formula  symmetry  system  functional  remark  result
Ir8Cu  I4/mmm  -  LDA  -  electronic density of states near the Fermi level (within about 0.2 eV) 1.137 states/eV per atom
Pt₂NiAg  R-3m, rhombohedral  -  r2SCAN  -  electronic density of states near the Fermi level (within about 0.2 eV) 0.650 states/eV per atom; average electron speed at the Fermi level 5.434 10⁵ m/s; spin polarization near the Fermi level -45.31 %; largest atomic spin magnetic moment 1.109 Bohr magnetons
(110)-oriented MgTiZn₂ surface  Fm-3m, cubic  8.9 Å thick  PBEsol  doubtful  electronic density of states near the Fermi level (within about 0.2 eV) 0.798 states/eV per atom
TiNiSb  F-43m  -  BLYP  -  electronic density of states near the Fermi level (within about 0.2 eV) 1.314 states/eV per atom; average electron speed at the Fermi level 2.102 10⁵ m/s
(110)-oriented ScAg₈ surface  I4/mmm, tetragonal  18.3 Å thick  r2SCAN  -  electronic density of states near the Fermi level (within about 0.2 eV) 0.462 states/eV per atom
(101)-oriented ordered Ta₀.₂Nb₀.₈Ru surface  P4/m, tetragonal  11.2 Å thick  HISS  -  electronic density of states near the Fermi level (within about 0.2 eV) 0.422 states/eV per atom
(11-20)-oriented BaLaAu₄ surface  P6/mmm, hexagonal  7.1 Å thick  r2SCAN  doubtful  electronic density of states near the Fermi level (within about 0.2 eV) 0.481 states/eV per atom
(10-10)-oriented PtAu₂ surface  P-3m1, trigonal  12.2 Å thick  LDA  -  electronic density of states near the Fermi level (within about 0.2 eV) 0.500 states/eV per atom
Mg5AgSn4  P4/mmm  (110) surface, 4.7 Å film  r2SCAN  doubtful  electronic density of states near the Fermi level (within about 0.2 eV) 0.288 states/eV per atom
Fe₂Co₃  -  slab cut parallel to the (0001) plane, around 8 Å thick, {111} surface in the parent cubic setting  PBEsol+SOC  -  electronic density of states near the Fermi level (within about 0.2 eV) 0.909 states/eV per atom; largest atomic spin magnetic moment 2.645 Bohr magnetons; largest magnitude of the atomic orbital moment μL 0.078 Bohr magnetons
CaAgCuSi₂  I-4m2, tetragonal  -  HSE06  -  electronic density of states near the Fermi level (within about 0.2 eV) 0.235 states/eV per atom
(110)-oriented Au₈Ag₃In₂ surface  Cmmm, orthorhombic  14.0 Å thick  r2SCAN  doubtful  electronic density of states near the Fermi level (within about 0.2 eV) 0.294 states/eV per atom
TiZnBi  -  slab cut parallel to the (001) plane, thickness ≈ 14 Å, indexed as {001} in the underlying tetragonal cell, As substituted for the outermost Bi  SOGGA  -  electronic density of states near the Fermi level (within about 0.2 eV) 0.580 states/eV per atom
(100)-oriented TaIr surface  I4₁/amd, tetragonal  9.7 Å thick  HSE06  -  electronic density of states near the Fermi level (within about 0.2 eV) 0.533 states/eV per atom
CoPtNi₅  R3m, rhombohedral  -  r2SCAN  -  electronic density of states near the Fermi level (within about 0.2 eV) 1.048 states/eV per atom; spin polarization near the Fermi level -73.37 %; largest atomic spin magnetic moment 1.939 Bohr magnetons
MnHfSb2  P-3m1  (10-10) surface, 6.9 Å film  BLYP  -  electronic density of states near the Fermi level (within about 0.2 eV) 0.618 states/eV per atom; spin polarization near the Fermi level -3.16 %; largest atomic spin magnetic moment 3.558 Bohr magnetons
AuBi  -  slab cut parallel to the (001) plane, ~12 Å thick  r2SCAN  -  electronic density of states near the Fermi level (within about 0.2 eV) 0.453 states/eV per atom
Fe4CoPt3  I4/mmm  -  PBEsol  -  electronic density of states near the Fermi level (within about 0.2 eV) 0.859 states/eV per atom; spin polarization near the Fermi level -43.12 %; G_VRH 99.32 GPa; VRH Young's modulus 259.4 GPa; stiffness matrix element C11 299.0 GPa; stiffness matrix element C12 185.7 GPa
Ba₂MgAu  -  slab cut parallel to the (110) plane, roughly 8 angstroms thick, using the ordered phase's crystallographic axes, outermost gold atoms replaced by copper  HSE06  -  electronic density of states near the Fermi level (within about 0.2 eV) 0.963 states/eV per atom
Mn3Sn2  -  (10-11) film, about 9 Å thick, with Pb for the outermost Sn  HSE06  doubtful: the result may owe much to the strain of another method's geometry  electronic density of states near the Fermi level (within about 0.2 eV) 0.402 states/eV per atom; spin polarization near the Fermi level -27.36 %; largest atomic spin magnetic moment 3.638 Bohr magnetons
NbSnS₄  C2/m, monoclinic  two-dimensional structure, 2-layer slab  rev-vdW-DF2  -  electronic density of states near the Fermi level (within about 0.2 eV) 0.443 states/eV per atom
(110)-oriented CaLaZn surface  I4mm, tetragonal  7.6 Å thick  HSE06  -  electronic density of states near the Fermi level (within about 0.2 eV) 0.645 states/eV per atom
HfNbAu  P4/nmm, tetragonal  -  HSE06  -  electronic density of states near the Fermi level (within about 0.2 eV) 0.573 states/eV per atom
(110)-oriented Y₃Co₂Ni surface  P4/mmm, tetragonal  9.4 Å thick  PBEsol  -  electronic density of states near the Fermi level (within about 0.2 eV) 0.906 states/eV per atom; spin polarization near the Fermi level -13.68 %; largest atomic spin magnetic moment 0.289 Bohr magnetons